First-principles data

three-coordinated Si defect (2 × Si, 1 × O neighbors) near the interface of Si(001) with HfO2, 0.4 Å into the Si from interface 1, the upper (001) face of Si against HfO2, total charge 0, reaction: Si• + NH3 → Si-NH2 + H | r2SCAN+rVV10 (remark: one path at one site in one model; the bonds that change differ from those named; the released atom ends up bonded, not free; the products have a lower arrangement; not checked against measurements) | reverse activation energy 0.44 eV
(0001)-oriented SiO2 in the α-quartz phase with an uncovered, siloxane-bridged surface, reaction Ta(NMe2)5 → Ta(NMe2)4* + NMe2* (dissociative adsorption), in-plane supercell area of 1.44 nm² | rev-vdW-DF2//r2SCAN+rVV10 (remark: r2SCAN+rVV10 missed its lab check on barriers; another bond may react more easily; may be largely strain) | reverse activation energy 0.16 eV
V_O close to the interface in SiO2/Si(001) model 3, 0.9 Å into the Si from interface 1, total charge 0, reaction: Si-Si + H2O → Si-OH + H-Si | HISS (remark: one path at one site in one model; the bonds that change differ from those named; not checked against measurements) | reverse activation energy 1.61 eV
H-terminated Si(110) (one H per surface Si atom), etch step (*Si)Si(OH)3 + H2O(g) + NH3(g) → *SiH + NH3(g) + Si(OH)4(g) (H2O breaking the last Si-Si back bond, with NH3 as the proton's relay; once the site has reacted with 2 H2O), simulation cell of 1.25 nm² | RPBE//r2SCAN+rVV10 (remark: r2SCAN+rVV10 missed its lab check on barriers; a higher saddle may lie on the way; may include the relief of strain in an etched pit; the saddle covers only a later part of the step; the saddle covers only part of the step) | activation energy of the reverse reaction starting from the adsorbed products 2.71 eV
monoclinic ZrO2(-111) ALD starting surface with 4.5 bridging hydroxyls (OH) per nm², reaction (O)2Zr(NMe2)2* + H2O → (O)2Zr(NMe2)(OH)* + HNMe2 (co-reactant's ligand exchange; following O-H* + Zr(NMe2)4 → O-Zr(NMe2)3* + HNMe2 and then O-H* + O-Zr(NMe2)3* → (O)2Zr(NMe2)2* + HNMe2; the grafted Zr is bonded to four O of the surface), A = 1.33 nm² per surface cell | rev-vdW-DF2//r2SCAN+rVV10 (remark: r2SCAN+rVV10 missed its lab check on barriers; a higher saddle may lie on the way; the saddle covers only a later part of the step; the saddle covers only part of the step) | activation energy of the reverse reaction starting from an intermediate 0.24 eV
Al0.25Ga0.75N(0001) with H background coverage around the reaction site, reaction Mg(C5H5)2(g) + NH2* → NH(MgC5H5)* + C5H6(g) (exchange with a surface group; the two bonds swap partners) at a surface Ga atom, three-quarters of the surface atoms H-terminated, an adjacent Ga among them, A = 1.04 nm² per cell | ωB97M-V//r2SCAN+rVV10 (remark: not checked against measurements; a higher saddle may lie on the way; one random arrangement of the alloy; the saddle covers only a later part of the step; the saddle covers only part of the step; the surface rearranged as it relaxed) | reverse reaction barrier relative to the adsorbed product state 0.75 eV
threefold-coordinated Si with two C and one N neighbours and an unpaired dangling bond, near the nitrided SiO2/4H-SiC(11-20) interface, 0.6 Å into the 4H-SiC from interface 1, total charge 0, reaction: Si• + H2O → Si-OH + H | HISS (remark: one path at one site in one model; the bonds that change differ from those named; not checked against measurements) | reverse activation energy 1.16 eV
bare wurtzite ZnO(10-10), reaction Zr(NMe2)4 → Zr(NMe2)3* + NMe2* (dissociative adsorption), 1.34 nm² cell | r2SCAN+rVV10 (remark: this method missed its lab check on barriers; a higher saddle may lie on the way; crowded by its periodic images; the saddle covers only a later part of the step; the saddle covers only part of the step) | reverse activation energy 0.05 eV
otherwise hydrogen-covered, 2×1-reconstructed (001) surface of silicon, reaction GeCl3* + H* → GeCl2* + HCl(g) (elimination from an adsorbed fragment; the group's Cl leaves with the other site's H) at neighbouring atoms of two dimers in one row (Ge-GeCl3 and Ge-H), in-plane supercell area of 2.36 nm² | HSE06-D3(BJ)//r2SCAN+rVV10 (remark: not checked against measurements; the path's product lies well above the lowest) | reverse barrier height measured from the adsorbed product state 0.14 eV
near-interface Si dangling bond with three C back-bonds at Al2O3/4H-SiC(0001), 0.8 Å into the 4H-SiC from interface 1, the Si face, (0001), of 4H-SiC against Al2O3, total charge 0, reaction: Si• + HCl → Si-Cl + H | DFT-r2SCAN (remark: one path at one site in one model; a doubtful saddle; no saddle lies above both ends; the path dips below its end; not checked against measurements) | reverse activation energy 0.76 eV
O vacancy near the interface of HfO2/SiO2 on Si(110), 2.0 Å into the amorphous SiO2 from interface 3, the second interface of SiO2 with HfO2, total charge +1, reaction: H in the O vacancy → the vacancy + H on a nearby anion | HISS (remark: one path at one site in one model; the products have a lower arrangement; not checked against measurements) | reverse activation energy 0.47 eV | ΔE = E_final − E_initial 2.43 eV
a Ge dangling bond (backed by three Ge) near the interface of Al2O3 on Ge(001), 0.7 Å into the Ge from interface 1, the upper (001) face of Ge against Al2O3, total charge 0, reaction: among the atoms of Ge-H + HF, a step that breaks Ge-F, Ge-H, Ge-O, Al-O, O-Al and O-H and forms Ge-O, Ge-O, Ge-F, Al-O, Al-O, Al-F and H-H | DFT-r2SCAN (remark: one path at one site in one model; a more direct path may be much lower; an end point may not be fully relaxed; may include a change elsewhere in the stack; more than one step, with one saddle converged; not checked against measurements) | reverse activation energy 1.06 eV